Computed values

Task: estimate the PBE0-D3(BJ)//ωB97X-D3(BJ) result for the gas-phase dissociative electron attachment e⁻ + SiMe(OEt)3 → Si(OEt)3 + CH3⁻ (remark: not checked against measurements).
Answer: thermochemical onset at 0 K 4.06 eV

Task: estimate the r2SCAN-D4//ωB97X-D3(BJ) result for the IrI(CO)₂⁺ + CO + 2e⁻ channel in electron ionization of gas-phase IrI(CO)₃ (remark: not checked against measurements).
Answer: thermochemical onset at 0 K 10.62 eV